Computed values

* TiC-gated 1.8 nm HfO₂ on 0.74 nm SiO₂ IL (Sc ×2 in cap plane, N ×3 in O plane): LDA transistor threshold voltage VTH 0.594 V, channel charge density 1.44 10¹²/cm², WF_eff 4.80 eV, ideal work of separation 7.12 J m⁻²
* TiN/HfO₂ (2.2 nm)/SiO₂ (0.4 nm) gate stack with 2 Al and 1 Zr in the cap plane, 3 vacancies in the oxygen plane and 4 vacancies in the contact plane: PBE transistor threshold voltage VTH 0.538 V, base-10 logarithm of the gate leakage current density -5.24 A/cm², channel charge density 2.84 10¹²/cm², WF_eff 4.73 eV, ideal work of separation 7.10 J m⁻²